{"formula": "lithium superoxide", "sg": "Pbca", "xc": "r2SCAN", "calculated energy band gap [eV]": 0.52}
{"formula": "Cs3PrSm2Se6 (cesium praseodymium samarium selenide)", "sg": "C2/m", "xc": "HSE06", "remark": "4f levels left out", "calculated energy band gap [eV]": 2.56}
{"formula": "La3Hf2N6 (lanthanum hafnium nitride)", "sg": "I4/mmm", "xc": "HSE06", "calculated energy band gap [eV]": 0.00}
{"formula": "LaMg2Ga6 intermetallic", "sg": "Immm", "xc": "r2SCAN", "calculated energy band gap [eV]": 0.00}
{"formula": "C17H15ClCuN2O2", "sg": "P-1", "xc": "HSE06", "calculated energy band gap [eV]": 2.83}
{"formula": "Sm3SbO7", "sg": "Cmcm", "xc": "HSE06", "remark": "4f levels left out", "calculated energy band gap [eV]": 4.55}
{"formula": "NaScPuBr6", "sg": "P-31c", "xc": "HSE06", "calculated energy band gap [eV]": 0.89}
{"formula": "RbAcHgSe3 (rubidium actinium mercury selenide)", "sg": "P2_1/m", "xc": "r²SCAN+rVV10", "calculated energy band gap [eV]": 1.40}
{"formula": "LiMnCr2F8 (lithium manganese chromium fluoride)", "sg": "Cmm2", "xc": "HSE06", "calculated energy band gap [eV]": 2.86}
{"formula": "Sr2CdZnO2Se2", "sg": "P3m1", "xc": "HSE06", "calculated energy band gap [eV]": 2.61}
{"formula": "OsSbSe", "sg": "P2_1/c", "xc": "GW (G0W0 from r²SCAN)", "calculated energy band gap [eV]": 1.45}
{"formula": "BaAg2BiP (barium silver bismuth phosphide)", "sg": "P4/nmm", "xc": "HSE06", "calculated energy band gap [eV]": 0.00}